DFT results

ordered InP₀.₈As₀.₂(11-20) surface (#160), 8.5 Å film by AM05 -> conduction band minimum below the vacuum level 3.7 eV
Ge₃Si₂Sn(100) surface (#119), 6.1 Å film, hydrogen-capped by DFT (PBEsol) -> conduction band minimum below the vacuum level 3.5 eV